compound  space group  system  functional  remark  result
Cd4ZnO5  #160  holes in the valence band  r²SCAN+SOC  The undoped crystal's own electrons and holes change the coefficient by 10 μV/K or more up to 10¹⁹ per cm³ at 300 K, up to 10²⁰ at 600 K and up to 10²⁰ at 900 K, and the second set's often at heavier doping and lower temperature too. Those values, of which some even have their sign reversed, hang on the gap, and on giving electrons and holes the same relaxation time. r2SCAN usually makes a gap too narrow. HSE06 gives these bands a gap of 1.08 eV  (S²σ/τ)_max at T = 300 K 7.8 ×10¹⁰ W/(m K² s); (S²σ/τ)_max at T = 600 K 25 ×10¹⁰ W/(m K² s); (S²σ/τ)_max at T = 900 K 40 ×10¹⁰ W/(m K² s)
SrZn2WN4  #121  CB electrons  HSE06+SOC  -  maximum S²σ/τ at 300 K for abs(S) ≥ 100 μV/K 6.3 ×10¹⁰ W/(m K² s)
YCu4In  #216  holes in the valence band  HSE06+SOC  -  (S²σ/τ)_max at T = 300 K 45 ×10¹⁰ W/(m K² s); (S²σ/τ)_max at T = 600 K 140 ×10¹⁰ W/(m K² s); (S²σ/τ)_max at T = 900 K 220 ×10¹⁰ W/(m K² s)
anti-Ruddlesden–Popper Ca4As2O  I4/mmm  holes  r²SCAN+SOC  -  (S²σ/τ)_max at T = 300 K 5.6 ×10¹⁰ W/(m K² s); (S²σ/τ)_max at T = 600 K 19 ×10¹⁰ W/(m K² s); (S²σ/τ)_max at T = 900 K 34 ×10¹⁰ W/(m K² s)